Computed values

MS-B86bl predicts that Ca<sub>2</sub>PtP [Amm2] has an electronic density of states near the Fermi level (within about 0.2 eV) of 0.579 states/eV per atom and a Fermi velocity averaged over the Fermi surface of 3.023 10⁵ m/s.